Computed values

Crystal & Symmetry & System & Theory & Result & experiment \\
\hline
6H hexagonal perovskite Ba3SrTa2O9 & - & n-type carriers & r2SCAN + SOC & Seebeck coefficient at 600 K (doping 1e+18 per cm³) -678 μV/K; Seebeck coefficient at 600 K (doping 1e+19 per cm³) -480 μV/K; Seebeck coefficient at 600 K (doping 1e+20 per cm³) -290 μV/K; Seebeck coefficient at 600 K (doping 1e+21 per cm³) -138 μV/K & - \\
CuSCN & No. 186 & - & r2SCAN & powder d 15.4 pm/V; largest d with pump and harmonic polarised alike 37.7 pm/V; Miller ratio 0.333 pm/V & - \\
C40 TiSi2 & - & - & r2SCAN & mean linear thermal expansion at 300 K 9.6 ppm/K; mean linear thermal expansion from 300 to 1000 K 10.7 ppm/K; fully quasi harmonic thermal expansion at 300 K 10.0 ppm/K; electrons part of thermal expansion 0.1 ppm/K; mean Gruneisen parameter at 300 K 1.63; thermal pressure at 300 K 4.2 MPa/K & TiSi2 (Fddd): linear thermal expansion coefficient 12.5 10⁻⁶/K \\
LaPO4 & P6222 & - & r2SCAN & strongest infrared line 993 cm-1; strongest infrared line's intensity 1890 km/mol; total infrared intensity 4754 km/mol; highest polar longitudinal frequency 1139 cm-1 & - \\
NaO2 & No. 58 & - & r2SCAN and HSE06 & static permittivity 4 & - \\
MnMoF5 & No. 15 & - & r2SCAN+U and HSE06 & highest polar longitudinal frequency 657 cm-1 & - \\
alpha-SbO2 & - & at 300 K & r2SCAN & lattice thermal conductivity (a) 7.0 W/(m K); lattice thermal conductivity (b) 5.5 W/(m K); lattice thermal conductivity (c) 4.7 W/(m K) & - \\
LaCuMgSe3 & No. 11 & p-type carriers & HSE06 + SOC & Seebeck coefficient at 300 K (doping 1e+18 per cm³) 533 μV/K; Seebeck coefficient at 300 K (doping 1e+19 per cm³) 338 μV/K; Seebeck coefficient at 300 K (doping 1e+20 per cm³) 163 μV/K; Seebeck coefficient at 300 K (doping 1e+21 per cm³) 31 μV/K & - \\